Simulation summary

* monoclinic ZrO2 in P21/c, Mo on Zr's site, net spin 0 μB at charge +2 and 1 μB at charge +1: DD-r²SCAN (remark: such barriers missed their lab check, and real ones can be far lower) classical capture barrier from the configuration-coordinate curves (electron capture at charge +2) 1.70 eV, Marcus capture barrier (electron capture at charge +2) 1.87 eV
* one Hf atom filling a monovacancy 2.2 Å beneath the Ta(110) surface: r²SCAN+rVV10 on rescaled rev-vdW-DF2 geometries (remark: the same calculation in rev-vdW-DF2 missed its lab check on pure metals) substitution energy (Hf taken from solid Hf, Ta returned to solid Ta) 0.40 eV, segregation energy (from the like site 4.6 Å deep, negative if this site is favored) 0.00 eV
* unsupported 8-cation-layer (010) slab cleaved from ferroelectric o-Hf0.5Zr0.5O2 (Pca21), polar axis c, Hf and Zr in alternate planes, in-plane lattice relaxed, with areas as cut, bare: r²SCAN+rVV10 (remark: not checked against measurements) mean cation Bader charge in cation layer 1 (counted from the surface, mean of both faces) 2.58 e, mean cation Bader charge in cation layer 2 (counted from the surface, mean of both faces) 2.66 e, mean cation Bader charge in cation layer 3 (counted from the surface, mean of both faces) 2.67 e, mean cation Bader charge in cation layer 4 (counted from the surface, mean of both faces) 2.67 e
* gas-phase reaction Al(CH3CH(CH3)O)(CH3)2 + cyclo[OSiH2OSiH2OSiH2OSiH2] → Al(OSiH2OSiH2OSiH2OSiH2OCH(CH3)2)(CH3)2, second reactant: a molecular model of a siloxane ring of four Si; surface modeled: silica: PW6B95-D3(BJ)//ωB97X-D3(BJ) (remark: not checked against measurements) transition-state enthalpy at 298 K (relative to the separated reactants, singlet path, step 2 of 2) -93.8 kJ/mol
* a-InGaZnO4 (cooling rate 270 K/ps), O atom (neighbours Ga at 1.88 Å (which has 4 O), Ga at 1.97 Å (5 O), In at 2.24 Å (5 O), In at 2.55 Å (6 O)), pristine, quenched model 3: HSE06 ΔSCF on r²SCAN geometries (remark: not checked against measurements; a learned potential made the glass) core-level O 1s binding-energy shift (relative to its element's mean in the defect-free film) 0.21 eV
* gas-phase dissociative electron attachment e⁻ + SiHMe → SiMe + H⁻: r²SCAN-D4//ωB97X-D3(BJ) (remark: not checked against measurements) thermochemical threshold energy at 0 K 2.40 eV
* TiN(100)-supported Ru_3 cluster (bare support), prior to any reaction with the substrate: RPBE (remark: the same calculation in r2SCAN+rVV10 missed its lab check) energy of the heaped or upright form less the flat-lying form 0.49 eV
* 4H-carborundum in P63mc, point defect Fe_i, 4H polytype, charge +1, spin 3/2, about C3v symmetry, nucleus: Si with 4 C at 1.86 to 1.88 Å, 3.93 Å from the atom with the most spin, mean of 3 alike: DD-PBE0 on HSE06 geometries (remark: the isotropic part lacks core polarization) isotropic ²⁹Si hyperfine coupling a -11.3 MHz, axial ²⁹Si hyperfine coupling b (A∥ = a + 2b) -1.29 MHz